Simulation summary

According to DFT-HSE06, Cl on O's site in amorphous In-Ga-Zn oxide (In:Ga:Zn = 1:1:2) (at an O site originally bonded to Zn at 1.98 Å, In at 2.11 Å, Zn at 2.13 Å, In at 2.21 Å) (remark: a learned potential made the glass; not checked against measurements; one site in one model) has a reaction energy of filling the O vacancy (negative if favourable) (from ½Cl2, charge 0 when empty and +1 when filled, Fermi level at the conduction band minimum) of -1.61 eV and a reaction energy of filling the O vacancy (negative if favourable) (from ½Cl2, charge +2 when empty and +1 when filled, Fermi level at the conduction band minimum) of -2.38 eV. At the RPBE on rescaled PBEsol geometries level, a free-standing [100] NW (diameter 1.27 nm) of cobalt aluminide (CoAl) in Pm-3m (32 atoms per unit cell, composition Al$_{16}$Co$_{16}$, T = 300 K, transport along the wire axis) (remark: not checked against measurements) shows a ballistic conductance of 9.83 G₀, a ballistic conductance per cross-sectional area of 0.577 ×10¹⁵ S/m², a ratio to the bulk's ballistic conductance per area of 1.23, a ratio to the bulk's conductivity (at the same constant relaxation time) of 0.875 and a share of the ballistic conductance in the majority spin channel of 54 %. According to PBEsol ΔSCF on r2SCAN geometries, Bi on Si's site in β-Si3N4 in P63/m (charge +1, atom: N with 2 Si at 1.72 Å and 1 Bi at 2.02 Å, 2.0 Å from the defect) (remark: such values missed their lab check; less sure, as charge may have moved towards the hole) has a core-level N 1s binding-energy shift (relative to the same site in the perfect crystal) of 0.54 eV and a core-level N 1s binding-energy shift (relative to the mean over N's sites in the perfect crystal) of 0.64 eV. At the HSE06 on r2SCAN geometries level, an O atom (bonded to 2 In and 2 Zn; 3.82 Å from the defect) at interstitial H (charge +1; as a hydroxyl; nearest metals Ga at 2.5 Å, In at 2.7 Å, Zn at 3.0 Å, In at 3.2 Å and Ga at 3.6 Å) in a-InGaZnO$_{4}$ obtained at a quenching rate of 270 K ps⁻¹ (remark: such values missed their lab check; a learned potential made the glass) shows a quadrupole coupling C_Q of ¹⁷O of -1.30 MHz. At the DFT-PBEsol level, the anatase polymorph of TiO$_{2}$ doped substitutionally with 2 Al (for Ti) and interstitially with 2 Li per 8 formula units (lowest-energy configuration found, relaxed to zero stress, space group P-4m2) (remark: not checked against measurements) shows a lowest zone-center optical phonon (26-atom cell, no LO-TO splitting) of 52 cm-1 and a highest zone-center optical phonon (26-atom cell, no LO-TO splitting) of 806 cm-1. At the DFT-r2SCAN level, polar orthorhombic (Pca21) Hf0.5Zr0.5O2 with Ca on 3.12% of the cation sites and compensating vacancies on 1.56% of the O sites ((111) film at +1% biaxial strain, one quasi-random Zr16Hf15CaO63 cell, uniform polarization reversal with oxygen crossing the cation planes, through Pbcm) (remark: the same calculation in r2SCAN+rVV10 missed its lab check; real films switch at far lower fields) shows an intrinsic coercive field from the path's steepest slope (forward) of 18.5 MV/cm and an intrinsic coercive field from the path's steepest slope (backward) of 17.4 MV/cm. At the DFT-HSE06 level, substitutional H on the O site in the TiN(001)/m-HfO$_{2}$(010)/TiN(001) metal–insulator–metal stack (1.8 Å from the outermost electrode layer at interface 1, site with 3 Hf + 1 Ti nearest neighbours, areal density 9.4×10¹³ cm⁻²) (remark: one site in one model; only its sign was checked against measurements) shows a shift of the electron barrier (positive if the effective work function rises) of -0.27 eV. At the r2SCAN+rVV10 level, an antipolar o-HfO$_{2}$ (100) film (Pbca, freestanding, 6 cation layers thick) (hkl in the 10.0 × 5.2 × 5.0 Å cell setting, 4 H$_{2}$O/26 Å² adsorbed on each face) (remark: not checked against measurements) shows a mean bond length in cation layer 1 (counted from the surface, mean of both faces) of 2.121 Å, a mean bond length in cation layer 2 (counted from the surface, mean of both faces) of 2.133 Å and a mean bond length in cation layer 3 (counted from the surface, mean of both faces) of 2.132 Å. At the rev-vdW-DF2 on r2SCAN+rVV10 geometries level, the reaction Hf-O + H2O → Hf-OH + H-O of one molecule with one Hf-O bond in a-HfSiO$_{4}$ (one typical site: 2.24 Å bond, attacked Hf with 6 O neighbors, leaving O with 1 Si and 2 Hf neighbors, angles to the bond 104° and 127°) (remark: not checked against measurements; a learned potential made the glass; other bonds change too; the search is unsure in glasses with a metal) shows an energy of the molecule beside the bond before it reacts (relative to the free gas and the empty glass) of -0.71 eV. At the DFT-PBEsol level, the band of the rock of SiH3 bonded to Si (mixed with the motion of the slab's own bonds; 2 modes per cell) at the reacting site after the step SiH3Cl(g) → SiH3* + Cl* (at two bonded surface atoms (bare Si and bare Si)) on Si(110) covered with hydrogen except at the reacting site (cell covering 1.3 square nanometres) (remark: the product may have lower forms) shows a harmonic wavenumber (intensity-weighted mean) of 505 cm-1. According to DFT-r2SCAN, an O atom (bonded to 1 In, 1 Ga and 2 Zn; 3.27 Å from the defect) at an O vacancy holding one H (charge +1; as H on metal; the missing O was bonded to 1 In, 1 Ga and 1 Zn; nearest metals Ga at 1.8 Å, In at 2.3 Å, Zn at 2.6 Å, Ga at 3.3 Å and Zn at 3.5 Å) in amorphous oxide with a metal composition of In:Ga:Zn = 2:1:1 (remark: not checked against measurements; a learned potential made the glass; without the cell's charged background, about 0.2 eV higher per unit of positive charge; with the core hole its sign may differ) has an initial-state O 1s binding-energy shift (relative to its element's mean in the defect-free film) of 0.14 eV and an initial-state O 1s binding-energy shift (relative to the same atom without the defect) of 0.22 eV. According to DFT-PBEsol, the band of the O-H stretch of hydrogen-bonded OH bonded to Si (the lower in wavenumber of 2 such; one mode per cell) at the reacting site after the step O-H* + O-Hf(C5H5)(NMe2)2* → (O)2Hf(C5H5)(NMe2)* + HNMe2 (earlier: HfCp(NMe2)3 binds at O-H and loses NMe2 as HNMe2) on amorphous SiO2 with 4.1 OH per nm² (1.5 nm² cell) (remark: not checked against measurements; one small patch, and a learned potential made the glass; the product may have lower forms; rough, from few k-points) has an infrared intensity (per cell, summed over both in-plane directions) of 1400 km/mol.